r²SCAN gives Sc<sub>6</sub>N<sub>5</sub> (space group C2/m, No. 12) a density of 4.09 g/cm^3, an energy relative to the most stable decomposition products of -18 meV/atom, a cohesive energy E<sub>c</sub> of 6.37 eV per atom and a total DOS at the Fermi energy of 0.20 per eV per atom.
In the lab, Al2O3 (α, R-3c) shows a band gap of 8.8 eV (300 K). HSE gives CaIrO3-type Al<sub>2</sub>O<sub>3</sub> (space group Cmcm, No. 63) a calculated direct band gap of 6.55 eV.
r2SCAN+U gives GdFe<sub>3</sub>(BO<sub>3</sub>)<sub>4</sub> (space group P3<sub>1</sub>21, No. 152) a Li insertion capacity of 93 mAh/g.
r2SCAN, against HSE06's band edges gives the F interstitial (F<sub>i</sub>) in Zn<sub>2</sub>TiO<sub>4</sub> (space group Imma, No. 74) a donor ionisation energy (E<sub>C</sub> − E<sub>D</sub>) of 2.04 eV, an acceptor ionization energy ΔE<sub>A</sub> from the valence band edge of 1.11 eV and a distance of the deepest charge transition level from the closer band edge of 1.11 eV.
r²SCAN gives Ho8PtCu8Pb7 (space group Fmm2) (remark: 4f moments left out) a net magnetization of 0.00 μB/atom.
r2SCAN+rVV10 gives TaMo (space group Pm-3m) an elastic shear modulus of 84 GPa and an E-modulus of 226 GPa.
r²SCAN predicts that Ca<sub>2</sub>Mn<sub>2</sub>As<sub>2</sub>O (space group C2/m, No. 12) has a calculated energy band gap of 0.99 eV.
r2SCAN+U predicts that Bi<sub>2</sub>FeO<sub>6</sub> (space group P4<sub>2</sub>/mnm, No. 136) has a B<sub>0</sub> of 156 GPa.
a search for hops corrected in HSE06 (with a learned potential, which alone relaxed some or all structures) gives Mn<sub>2</sub>FeCr<sub>3</sub>O<sub>8</sub> (space group R-3m, No. 166) a HSE06 migration barrier of interstitial Cu along the lowest-energy path of 0.331 eV.
r²SCAN predicts that SrNiAl<sub>4</sub> (1 3 0) (space group Cmcm, No. 63) (without spin polarization) (remark: perhaps lowered by a distortion) has a surface energy γ of 1.04 J/m².
r²SCAN gives Mg8Al15RuO32 (space group R-3m) a B<sub>0</sub> of 199 GPa.
r2SCANh gives LaGaTe2 (space group P21/m) a net magnetization of 0.00 μB/atom.
r²SCAN gives BaIrF<sub>6</sub> (space group R-3, No. 148) (remark: the magnetic order is undecided) a largest atom-resolved magnetic moment of 0.51 μ_B, a saturation magnetisation μ_0M_s of 0.10 T and a min(E<sub>non</sub>-FM) − E<sub>FM</sub> of 0.0 meV per magnetic atom.
r²SCAN predicts that the (010) surface of EuSi (space group Cmcm) (remark: on (010), next to Eu and Si) has a dissociative chemisorption energy of N<sub>2</sub> with fragments on neighbouring sites at the r²SCAN level of -1.53 eV.
r²SCAN gives InGaO<sub>3</sub> II a density of 6.71 g/cm^3, an energy relative to the most stable decomposition products of -2 meV/atom and a cohesive energy E<sub>c</sub> of 4.72 eV per atom.
r²SCAN gives ZnAl<sub>2</sub>Se<sub>2</sub>S<sub>2</sub> (space group C2, No. 5) a density of 3.59 g/cm^3, an energy relative to the most stable decomposition products of 9 meV/atom and a cohesive energy E<sub>c</sub> of 3.89 eV per atom.